Calculated properties

We ran SCAN on the (11-20) surface of Al2O3 [R3m] (9.0 Å film) and found that its valence band maximum below the vacuum level is 6.98 eV.
When the trigonal Ge3Sn(11-20) surface [#156] (6.2 Å thick hydrogen-passivated film) is calculated with PBEsol, the valence band maximum below the vacuum level is 4.94 eV.
We ran PBEsol on the cinnabar-type cadmium(II) telluride(10-10) surface (9.3 Å thick) and found that its valence band maximum below the vacuum level is 5.01 eV. As measured, CdTe (F-43m) has an ionisation energy of 5.9 eV (photoemission threshold).
When the 3C-aluminium nitride(110) surface (12.4 Å thick) is calculated with PBE+D3, the valence band maximum below the vacuum level is 5.61 eV. Experimentally, AlN (P63mc) has an ionisation energy of 9.5 eV (air-exposed epitaxial film, unchanged after sputter and anneal, synchrotron ARUPS).